Calculated properties

crystal  symmetry  system  method  remark  energy relative to the Cm ordering with 50% unlike pairs [meV atom⁻¹]
AlGaN2  Cm, #8  ordered Cm structure with 56% unlike-atom pairs  DFT (r2SCAN)  doubtful: it includes the strain energy of another functional's geometry  -0.880
CdMgO3Zn  P1, #1  ordered P1 structure with 69% unlike-atom pairs  LDA+U  doubtful: it includes the strain energy of another functional's geometry  -18.58
Ge8Si5Sn3  Cm, #8  ordered Cm structure with 46% unlike-atom pairs  GFN1-xTB (tight binding)  -  10.55
S3Se5W4  Cm, #8  ordered Cm structure with 45% unlike-atom pairs  r²SCAN+D3(BJ)  -  0.842